ωB97X-D3(BJ) gives gaseous RhCp(NH3)⁺ (doublet, cation of: ammine(cyclopentadienyl)rhodium) a shortest Rh-C distance (center to ligand) of 2.143 Å, a longest Rh-C distance (center to ligand) of 2.230 Å, a Rh-N distance of 2.142 Å and a Cp-Rh-N angle of 137 degrees.

r²SCAN+rVV10//rev-vdW-DF2 predicts that the reaction cyclo[C(C(CH3)2)CHCHC(CH3)(O)CHCH]* → cyclo[C(C(CH2)(CH3))CHCHC(CH3)(O)CHCH]* + H* on Ru(10-11) (remark: the same calculation in rev-vdW-DF2 missed its lab check) has an activation barrier from the adsorbed reactant of 0.42 eV.